At the r²SCAN level, MgAl10O16 (space group R3m) shows a bulk elastic modulus of 208 GPa.
According to r²SCAN, SrFeAgP (space group P4/nmm) has an elastic stiffness constant C11 of 115 GPa, an elastic stiffness constant C12 of 41.5 GPa, an elastic stiffness constant C13 of 32.7 GPa, an elastic stiffness constant C33 of 83.1 GPa, an elastic stiffness constant C44 of 12.6 GPa and an elastic stiffness constant C66 of 57.3 GPa.
At the r2SCAN+rVV10 level, Gd2TeS2 (space group P-3m1) shows a Bader partial charge averaged over Gd sites of 1.89 e, a Bader partial charge averaged over Te sites of -1.24 e and a Bader partial charge averaged over S sites of -1.27 e.
According to r²SCAN, Y8CuAg2 (space group Cm) has an Y 4d orbital occupancy per atom of 2.1, an occupied Y 4d band center relative to the Fermi level of -1.17 eV, a Cu 3d orbital occupancy per atom of 9.6, an occupied Cu 3d band center relative to the Fermi level of -3.67 eV, an Ag 4d orbital occupancy per atom of 9.7 and an occupied Ag 4d band center relative to the Fermi level of -5.23 eV.
According to r2SCAN+rVV10, DyErCl6 (space group C2) has a cell volume per atom of 29.4 Å3/atom.
At the r2SCAN+rVV10 shifted to the HSE06 gap level, C15H12N4O (space group P-1) shows a refractive index for 589 nm light polarised at an angle of 22° to the a-axis of 1.60, a principal refractive index at 589 nm (axis inclined 9° to c) of 2.05 and a n (λ = 589 nm, E at 21° to b) of 2.21.
According to r²SCAN, ScAg7Zn5 (space group Imm2) has an unscreened plasma energy of the conduction electrons of 5.12 eV, a minimum unscreened ħω_p over polarizations of 4.85 eV, a ħω of the lowest plasmon of 7.80 eV, a plasmonic quality factor −ε1/ε2 at 633 nm of 1.2, a total solar absorptance of an opaque surface of 26 % and a visible transmittance T_vis at a film thickness of 10 nm of 31 %.
At the r²SCAN level, NaAg(CO3)2 (space group R-3) shows an effective mass of holes in the a–b plane of 2.8 mₑ.